Computed values

1. Sc3Pd2 (P4/mmm), (110) surface, 4.6 Å film: HSE06 hybrid DFT (remark: doubtful: it includes the strain energy of another functional's geometry) surface energy per unit area 1.12 J/m²
2. Zn₃Cd₃S₄Se₂ (P1), Seᵢ⁰ defect, 36-atom supercell, referenced to the pure elements: GGA-PBEsol E_f 1.66 eV
3. Sc₈As₄S₃ (C2/m), In_Sc defect (next to 3 As and 2 S), x_In = 6.25%: HSE06 hybrid DFT average DOS within approximately ±0.4 eV of the Fermi level 0.316 states/eV per atom
4. ThBaK₂S₄ (P2/m), Nb_Th defect, 1-in-4 replacement: HSE06 hybrid DFT calculated occupied-unoccupied gap 1.891 eV, total spin magnetic moment of the cell 1 μ_B, largest local magnetic moment (spin contribution) 0.778 μ_B
5. YRh2Sn (I4/mmm), (100) surface, 8.9 Å film: r2SCAN meta-GGA average distance from each atom to its closest neighbor 2.751 angstrom, vertical distance between the film's topmost and bottommost nuclei 7.182 angstrom, smallest interatomic separation 2.671 angstrom
6. In₂CuAsS₂ (I4̄m2): r2SCAN meta-GGA ΔE_f -0.54 eV atom⁻¹
7. rock salt zinc(II) oxide: r2SCAN meta-GGA length of lattice vector a 4.276 angstrom [experiment: a = 4.28 Å (rock-salt (NaCl), metastable, retained after pressure release, energy-dispersive X-ray diffraction)]
8. Ir₂Ba (P4₃32): GGA-PBEsol average DOS within approximately ±0.4 eV of the Fermi level 0.615 states/eV per atom, Voigt–Reuss–Hill shear modulus 26.33 GPa, VRH Young's modulus 72.95 GPa, second-order elastic constant C11 130.8 GPa, second-order elastic constant C12 93.29 GPa, second-order elastic constant C44 33.07 GPa
9. SnSi₆ (C2/m), Sn_Si⁰ defect (site 5 of 6), 42-atom simulation cell, Sn-rich chemical potentials: r2SCAN meta-GGA E_f 0.45 eV
10. Ga6AlN7 (Cm), neutral N vacancy (site 1 of 7), 28-atom cell: vdW-DF3-opt1 calculated width of the largest electronic gap close to E_F 1.939 eV, calculated occupied-unoccupied gap 0.000 eV
11. YScO4 (Cm), (010) surface, 3.5 Å film: GGA-PBEsol calculated smallest direct gap 2.946 eV
12. BaCu2Si (P63/mmc), (11-20) surface, 10.3 Å film: DFT-LDA calculated electronic band gap 0.00 eV
13. SnHfGe₂O₈ (C2/m), V_O⁰ defect (next to 1 Ge, 1 Hf and 1 Sn), 36-atom supercell, referenced to the pure elements: GGA-PBEsol E_f 4.04 eV
14. PdPt₁₄W (P4/mmm), Pd_Pt⁰ defect (site 3 of 5), 32-atom supercell, referenced to the pure elements: r2SCAN meta-GGA E_f -0.02 eV
15. AlMg₂NaSe₄ (I4̄2m): vdW-DF2 bulk modulus B_0 39 GPa
16. Ir₃Fe (Pm3̄m): PBEsol+DMFT maximum long-time d-shell magnetic moment in the paramagnetic phase 1.159 μ_B, maximum instantaneous local moment of a d shell 2.174 μ_B
17. AgPtY, (010) surface slab, thickness t ≈ 14 Å (ordered-cell indices): GGA-PBEsol average DOS within approximately ±0.2 eV of the Fermi level 0.479 states/eV per atom
18. eulytine (bismuth orthosilicate), Pd_Si defect, 1-in-6 replacement: GGA-PBEsol total spin magnetic moment of the cell 2 μ_B, largest local magnetic moment (spin contribution) 0.655 μ_B
19. Ni₂PdSi₂ (P4/mbm): r2SCAN meta-GGA ΔE_f -0.51 eV atom⁻¹
20. (110) AuNi₂Pt₃ surface (P4/mmm), 7.7-Å-thick slab: r2SCAN meta-GGA (remark: doubtful: it includes the strain energy of another functional's geometry) surface energy per unit area 1.91 J/m²
21. PbTe2 (I4/mcm): GGA-PBEsol ΔE_f -0.19 eV atom⁻¹
22. InScTe₂ (R3m), As_Te defect (site 1 of 2), 1-in-14 replacement: GGA-PBEsol average DOS within approximately ±0.4 eV of the Fermi level 0.163 states/eV per atom
23. Sn₂Ti₂ZrS₁₀ (C2/m), nanosheet, thickness 1 layer: DFT-LDA hole conductivity effective mass (directional harmonic mean) 0.303 mₑ
24. ordered Zr₀.₇₅Ti₀.₂₅N (Cmmm), V_N⁰ defect (next to 1 Ti and 5 Zr), 32 atoms per supercell: r2SCAN+SOC average DOS within approximately ±0.4 eV of the Fermi level 0.368 states/eV per atom